DFT results

Calculations on the band of the rock of CH3 bonded to Si (mixed with the antisymmetric Si-C stretch of CH3 bonded to Si; the 3rd highest in wavenumber of 3 such; 2 modes per cell) at the reacting site before the step O-SiMe3* + AlMe2(OiPr) → O-AlMe(OiPr)* + SiMe4 (earlier: SiMe3(NMe2) binds at O-H and loses NMe2 as HNMe2) on α-cristobalite SiO2(101) with 4.9 single silanols per nm² (1.6 nm² cell) with r²SCAN+rVV10 yield a portion of the band attributable to the stated motion of 69 %.